Q: What does r2SCAN+U give for monoclinic Mo2Er2O7 (P2_1)?
A: The share of the positive part of the expansion at 300 K that modes with a negative Grüneisen parameter cancel, by r2SCAN+U is 0.00 % and the mean linear thermal expansion at 300 K in the full quasi-harmonic approximation by r2SCAN+U is 5.9 10⁻⁶/K.